DFT results

When Au (Fm-3m) is calculated with PBEsol, the density of states within about 0.2 eV of the Fermi level is 0.284 states/eV per atom, the mean Fermi velocity is 13.36 10⁵ m/s, the shear modulus (Hill average) is 23.88 GPa, the Young's modulus (Hill average) is 68.51 GPa, the elastic constant C11 is 192.8 GPa and the elastic constant C12 is 166.1 GPa. In experiments on Au (Fm-3m), the shear modulus is 28 GPa (fcc, polycrystal), the Young's modulus is 79 GPa (annealed), the C11 is 192.9 GPa (single crystal) and the C12 is 163.1 GPa (single crystal, 300 K, adiabatic).

When hexagonal ordered Cd0.5Hg0.5Te (P-6m2) is calculated with LDA (remark: doubtful: it relaxed to a cell whose proportions differ from the given one's by over 8%), the density of states within about 0.2 eV of the Fermi level is 0.275 states/eV per atom and the mean Fermi velocity is 4.052 10⁵ m/s.

We ran PBEsol on a sheet of HfZrTi2Se8 (remark: doubtful) and found that its density of states within about 0.2 eV of the Fermi level is 0.180 states/eV per atom.

When orthorhombic Ni5PtFeMn (Pmmm) is calculated with LDA, the density of states within about 0.2 eV of the Fermi level is 0.800 states/eV per atom, the spin polarisation near the Fermi level is -27.65 % and the largest spin moment on one atom is 3.233 μB.

When orthorhombic IrC (Pnma) is calculated with LAK, the density of states within about 0.2 eV of the Fermi level is 0.257 states/eV per atom.

When Ca2Pb3Sn3 (P-4m2) is calculated with r2SCAN+rVV10 (remark: doubtful), the density of states within about 0.2 eV of the Fermi level is 0.390 states/eV per atom.

We ran LDA on rhombohedral AsRuO3 (R3m) and found that its density of states within about 0.2 eV of the Fermi level is 0.608 states/eV per atom.

We ran LDA on rock-salt ScC (Fm-3m) and found that its density of states within about 0.2 eV of the Fermi level is 0.668 states/eV per atom and its mean Fermi velocity is 5.903 10⁵ m/s.